Simulation summary

| formula | symmetry | system | method | remark | result |
|---|---|---|---|---|---|
| hexagonal In1 Sc1 Zn1(11-20) slab | P63mc, hexagonal | thickness t = 8.9 Å | optB86b-vdW | - | electronic DOS in a window of about ±0.2 eV centered on the Fermi energy 0.797 states/eV per atom |
| monoclinic Ag1 In1 O8 S1 Se1 | Cm, monoclinic | - | MACE-MPA-0 (machine-learned potential) | - | maximum phonon frequency at Γ (simulation cell) 1128 1/cm; E_mix (ref. AgInSe2O8 and AgInS2O8, both C2/m) 4.807 meV/atom |
| Ge2Si | Pmm2 | P substituting for Si (site 1 of 4), 1 in 16 | MS-PBEl | doubtful: it includes the strain energy of another functional's geometry | ΔE_sub 0.55 eV |
| Sn2Ge9Si | P3m1 | Ga substituting for Ge (site 7 of 9), 1 in 36 | optB88-vdW | doubtful | total spin moment per cell 0.341 Bohr magnetons; maximum local spin moment 0.022 Bohr magnetons |
| Pt2Se3Te | Pm | sheet, 1 layer | r2SCAN+D3(BJ) | - | cleaving energy 0.45 J m-2 |
| tetragonal Au1 Rh3 Y4 | P4/mmm, tetragonal | neutral missing Au atom, 32 atoms per supercell | r2SCAN meta-GGA | - | electronic DOS in a window of about ±0.4 eV centered on the Fermi energy 0.555 states/eV per atom |
| fluorite calcium fluoride(311) slab | - | thickness t = 21.2 Å | HISS | - | conduction band minimum below the vacuum level 1.10 eV |
| trigonal Ba1 Ge1 Ir1 O6(11-20) slab | P312, trigonal | thickness t = 5.1 Å | r2SCAN meta-GGA | not the ground state | ionization energy 6.43 eV |
| AlBAs2 | Cm | - | r2SCAN meta-GGA | - | lattice parameter a 12.87 angstrom; lattice parameter b 7.474 angstrom; length of lattice vector c 6.408 angstrom |
| tetragonal diplatinum silicide (Pt2Si) | I4/mmm, tetragonal | Sb-for-Pt substitution, 6.25% Sb substitution | r2SCAN meta-GGA | - | lattice parameter a 3.969 angstrom; length of lattice vector c 6.054 angstrom; ⟨d_NN⟩ (dopant site, 10-fold coordination) 2.783 angstrom; relative change in volume per atom 2.927 % |
| tetragonal Cr1 N5 Ti2 Zr2 | I4mm, tetragonal | neutral missing Ti atom (site 1 of 2), 50 atoms per supercell | HLE17 | not the ground state | electronic DOS in a window of about ±0.4 eV centered on the Fermi energy 0.362 states/eV per atom; spin polarization P close to the Fermi level 10.82 %; maximum local spin moment 3.428 Bohr magnetons |
| RhSn4 | I41/acd | (001) surface, 11.6 Å film | vdW-DF3-opt2 | - | work function 4.56 eV |